Calculated properties

Within DFT-r2SCAN, the Ba5AuAg4(110) surface (P4/mmm) (11.3-Å-thick slab) is found to have a work function of 2.30 eV.

Within DFT-r2SCAN, the SrIrCoB2(100) surface (I-4m2) (3.7-Å-thick slab) (remark: doubtful) is found to have a work function of 4.65 eV.

Within DFT-r2SCAN, the Ca2Mg2Cu(11-20) surface (R-3m) (7.8-Å-thick slab) is found to have a work function of 3.35 eV.

the Pt2PdNi6(100) surface (P4_2/mnm) (7.7-Å-thick slab) was studied in DFT-r2SCAN, where its work function equals 4.54 eV.

the LaYAgZn(110) surface (F-43m) (10.3-Å-thick slab) was studied in r2SCAN+SOC, where its work function equals 3.15 eV.

Within DFT-PBEsol, the (110) surface of MnFe3PtNi3 (P4mm) (5.5 Å film) is found to have a work function of 4.80 eV.

the D1a MoNi4(101) surface (11.9-Å-thick slab) was studied in DFT-r2SCAN, where its work function equals 4.75 eV.

Within HISS+SOC, the TaMoAs2(10-10) surface (P-3m1) (8.6-Å-thick slab) is found to have a work function of 4.78 eV.

the Fe2Pt3Al(010) surface (Cmmm) (5.8-Å-thick slab) was studied in DFT-PBEsol, where its work function equals 4.99 eV.

the SrZn2GeSi(100) surface (I4mm) (4.3-Å-thick slab) was studied in N12, where its work function equals 3.07 eV.

Within MS0, the NbRhNi(100) surface (Amm2) (5.8-Å-thick slab) is found to have a work function of 4.35 eV.

Within r2SCAN+rVV10, a sheet of NbSn2S6 (C2/m) (1L nanosheet) is found to have a work function of 5.77 eV.

The (110) surface of Hf5NbFe4 (P4/mmm) (6.6 Å film) was studied in DFT-PBEsol, where its work function equals 4.26 eV.

The (001) surface of η-AuSn4 (Ccce) (9.8 Å film) was studied in DFT-PBEsol, where its work function equals 4.39 eV.

the MgCo4Ga3(11-20) surface (R-3m) (8.1-Å-thick slab) was studied in DFT-HSE06, where its work function equals 4.35 eV.

Within DFT-PBEsol, the Ta3Al2C(001) surface (P4_132) (3.5-Å-thick slab) (remark: doubtful) is found to have a work function of 4.05 eV.